At the HSE06 level, an As dangling bond with one As, one Ga and one In back-bond near the Al2O3/As-terminated In0.5Ga0.5As(001) interface (1.3 Å into the In0.5Ga0.5As from interface 1, the upper As-terminated (001) face of In0.5Ga0.5As against Al2O3, total charge 0, reaction: As-H + NH3 → As-NH2 + H2) (remark: one path at one site in one model; may include a change elsewhere in the stack; not checked against measurements) shows an energy of the initial state relative to the neutral passivated site alone and NH3 in the gas of -0.49 eV, an energy of the transition state relative to the neutral passivated site alone and NH3 in the gas of 1.69 eV and an energy of the final state relative to the neutral passivated site alone and NH3 in the gas of 0.69 eV.